Calculated properties

The initial uptake of tricarbonyl(trimethylenemethane)ruthenium after the inhibitor acetic acid (100 Pa; a layer with a one-molecule gap in each cell wherever it stays) on bare ruthenium (0001) substrate compared with a beta-Si₃N₄ (0001) substrate exposing 6.0 OH and 6.0 NH sites per nm² (precursor gas at 10 Pa) was studied in transition-state theory on r2SCAN+rVV10 (no better than guessing on published processes) (remark: this method missed its lab check on sticking probabilities; first steps on ideal surfaces, not a film's selectivity; the limits are for a further step that takes 1 s or no time; the slab has a lower form; this approach missed its lab check on selectivity; uptake on Ru(0001) is rough; uptake on hydroxylated Si3N4 may be too low), where its lower limit of log10 of the uptake rate on Ru(0001) over that on hydroxylated Si₃N₄ at 350 °C equals -5.7 and its upper bound on log₁₀(r_Ru(0001)/r_Si₃N₄) for hydroxylated Si₃N₄ at 350 °C equals -3.3.